Simulation summary

| Compound | System | Functional | Remark | Result |
|---|---|---|---|---|
| amorphous oxide of In and Zn in the atomic ratio 2:1 | Zn atom (bonded to 4 O; 2.86 Å from the defect) at interstitial H (charge -1; as H on metal; nearest metals In at 1.8 Å, In at 1.9 Å, Zn at 2.9 Å, In at 3.0 Å and In at 3.2 Å) | HSE06 on r2SCAN geometries | such values missed their lab check; a learned potential made the glass; usually not the lowest form at this charge | quadrupole coupling C_Q of ⁶⁷Zn -24.0 MHz |
| amorphous Ga-Zn oxide (Ga:Zn = 1:5) | Zn atom (bonded to 4 O at 1.93 to 2.09 Å), defect-free, quenched sample 4 | r2SCAN meta-GGA | such values missed their lab check; a learned potential made the glass | quadrupole coupling C_Q of ⁶⁷Zn 27.0 MHz; field-gradient asymmetry η 0.67 |
| amorphous Ga-Zn oxide (Ga:Zn = 1:1) | Zn atom (bonded to 4 O; 3.65 Å from the defect) at an O vacancy holding two H (charge +2; as one H on metal and a hydroxyl; the missing O was bonded to 2 Ga and 1 Zn; nearest metals Ga at 1.7 Å, Ga at 1.9 Å, Zn at 2.3 Å, Zn at 2.7 Å and Ga at 3.4 Å) | HSE06 on r2SCAN geometries | such values missed their lab check; a learned potential made the glass | quadrupole coupling C_Q of ⁶⁷Zn 13.9 MHz |
| amorphous oxide of In and Zn in the atomic ratio 1:5 | Zn atom (with a share of the trapped electrons; neighbours O at 1.96 and 2.02 Å; H at 1.76 Å; nearest metal Zn at 2.51 Å; 1.71 Å from the defect) at an O vacancy with one H 2.7 Å away (charge -1; as H on metal; the missing O was bonded to 4 Zn; the metals nearest to the vacant site are Zn at 1.6 Å, Zn at 1.7 Å, Zn at 1.7 Å, Zn at 2.8 Å and Zn at 3.1 Å) | LAK on r2SCAN geometries | such values missed their lab check; a learned potential made the glass; metals trap two of the electrons, and in HSE06 such forms are almost never as stable as charge +1 | quadrupole coupling C_Q of ⁶⁷Zn 11.0 MHz; field-gradient asymmetry η 0.75 |
| amorphous InGaZnO_x (In/Ga/Zn molar ratio 1/4/1) | Zn atom (bonded to 4 O; 2.73 Å from the defect) at interstitial H (charge -1; as a hydroxyl; nearest metals Ga at 2.4 Å, Ga at 2.6 Å, Zn at 2.7 Å, Ga at 2.8 Å and In at 3.0 Å) | r2SCAN meta-GGA | such values missed their lab check; a learned potential made the glass; it may ionize in a larger cell; metals trap two of the electrons, and in HSE06 such forms are almost never as stable as charge +1 | quadrupole coupling C_Q of ⁶⁷Zn 16.6 MHz; field-gradient asymmetry η 0.34 |
| amorphous InGaZnO_x (In/Ga/Zn molar ratio 1/3/2) | Zn atom (bonded to 4 O at 1.94 to 2.14 Å), defect-free, melt-quenched sample 8 | r2SCAN meta-GGA | such values missed their lab check; a learned potential made the glass | quadrupole coupling C_Q of ⁶⁷Zn 24.6 MHz; field-gradient asymmetry η 0.62 |
| amorphous InGaZnO_x (In/Ga/Zn molar ratio 2/1/3) | Zn atom (bonded to 4 O; 3.37 Å from the defect) at interstitial H (charge -1; as H on metal; nearest metals Zn at 1.7 Å, In at 1.8 Å, Zn at 2.7 Å, Zn at 2.8 Å and Zn at 3.0 Å) | HSE06 on r2SCAN geometries | such values missed their lab check; a learned potential made the glass; usually not the lowest form at this charge; includes a lasting rearrangement of the glass; the sign means little, as η is near 1 | quadrupole coupling C_Q of ⁶⁷Zn -25.3 MHz |
| amorphous oxide of In and Zn in the atomic ratio 1:2 | Zn atom (bonded to 4 O at 1.90 to 2.02 Å), defect-free, melt-quenched sample 3 | HSE06 on r2SCAN geometries | such values missed their lab check; a learned potential made the glass | quadrupole coupling C_Q of ⁶⁷Zn -10.8 MHz |
| amorphous oxide of In and Zn in the atomic ratio 1:3 | Zn atom (bonded to 3 O; to 4 O without the defect; 1.79 Å from the defect) at an O vacancy (charge 0; the missing O was bonded to 2 In and 2 Zn; nearest metals Zn at 1.8 Å, In at 2.2 Å, In at 2.2 Å, Zn at 2.4 Å and Zn at 3.1 Å) | HSE06 on r2SCAN geometries | such values missed their lab check; a learned potential made the glass; it may ionize in a larger cell | quadrupole coupling C_Q of ⁶⁷Zn -13.5 MHz |
| amorphous InGaZnO_x (In/Ga/Zn molar ratio 1/3/6) | Zn atom (bonded to 3 O; to 4 O without the defect; 3.00 Å from the defect) at interstitial H (charge -1; as a hydroxyl; nearest metals Zn at 2.5 Å, Ga at 2.5 Å, Zn at 2.5 Å, Ga at 2.7 Å and Zn at 3.0 Å) | r2SCAN meta-GGA | such values missed their lab check; a learned potential made the glass; metals trap two of the electrons, and in HSE06 such forms are almost never as stable as charge +1; includes a lasting rearrangement of the glass | quadrupole coupling C_Q of ⁶⁷Zn 29.7 MHz; field-gradient asymmetry η 0.40 |
| amorphous InGaZnO4 | Zn atom (bonded to 3 O; to 4 O without the defect; 1.70 Å from the defect) at an O vacancy with one H 3.5 Å away (charge -1; as H on metal; the missing O was bonded to 3 In and 1 Zn; the metals nearest to the vacant site are Zn at 1.5 Å, Zn at 1.7 Å, Zn at 1.8 Å, Zn at 2.4 Å and Zn at 3.2 Å) | HSE06 on r2SCAN geometries | such values missed their lab check; a learned potential made the glass; metals trap two of the electrons, and in HSE06 such forms are almost never as stable as charge +1; includes a lasting rearrangement of the glass | quadrupole coupling C_Q of ⁶⁷Zn 16.8 MHz |
| amorphous InGaZnO_x (In/Ga/Zn molar ratio 5/1/6) | Zn atom (bonded to 4 O; 3.64 Å from the defect) at an O vacancy with one H 2.5 Å away (charge -1; as H on metal; the missing O was bonded to 2 In and 2 Zn; the metals nearest to the vacant site are In at 1.6 Å, In at 1.9 Å, In at 2.5 Å, Zn at 2.5 Å and Zn at 2.8 Å) | LAK on r2SCAN geometries | such values missed their lab check; a learned potential made the glass; it may ionize in a larger cell; metals trap two of the electrons, and in HSE06 such forms are almost never as stable as charge +1; includes a lasting rearrangement of the glass | quadrupole coupling C_Q of ⁶⁷Zn 14.4 MHz |